Calculated properties

| Compound | Case | Theory | Remark | Result |
|---|---|---|---|---|
| polar orthorhombic (Pca21) Hf0.5Zr0.5O2 with Sm on 6.25% of the cation sites and compensating vacancies on 1.56% of the O sites | fully relaxed (zero stress), one Hf15Zr15Sm2O63 SQS realization, single ferroelectric domain, Voigt axes 1 ∥ long lattice vector and 3 ∥ P counted from fluorite | DFT (LDA) | not checked against measurements | 33 component of the piezoelectric stress tensor e -1.67 C/m²; 31 component of the piezoelectric stress tensor e -1.02 C/m²; 32 component of the piezoelectric stress tensor e -1.55 C/m²; 15 component of the piezoelectric stress tensor e -0.13 C/m²; 24 component of the piezoelectric stress tensor e 0.72 C/m² |
| wurtzite AlN co-doped with Sr (8.33% of cation sites) and Sn (8.33% of cation sites) | 0 GPa, Al40Sr4Sn4N48 quasirandom supercell, single configuration, one polar domain | hybrid DFT (HSE06) | not checked against measurements | 33 component of the piezoelectric stress tensor e 1.31 C/m²; 31 component of the piezoelectric stress tensor e -0.54 C/m²; 15 component of the piezoelectric stress tensor e -0.40 C/m²; e31,f -0.99 C/m² |
| wurtzite GaN co-doped with Mg (25% of cation sites) and Ge (25% of cation sites) | 0 GPa, Ga24Mg12Ge12N48 quasirandom supercell, single configuration, one polar domain | DFT (r2SCAN) | not checked against measurements | 33 component of the piezoelectric stress tensor e 0.89 C/m²; 31 component of the piezoelectric stress tensor e -0.41 C/m²; 15 component of the piezoelectric stress tensor e -0.27 C/m²; e31,f -0.65 C/m² |
| wurtzite Al0.75Sc0.25N with La on 16.7% of the cation sites | (0001) film at +2% biaxial strain, one quasi-random Al28Sc12La8N48 cell, single domain | r2SCAN+rVV10 | not checked against measurements | 33 component of the piezoelectric stress tensor e 2.52 C/m²; 31 component of the piezoelectric stress tensor e -0.57 C/m²; 15 component of the piezoelectric stress tensor e -0.42 C/m²; e31,f -2.08 C/m² |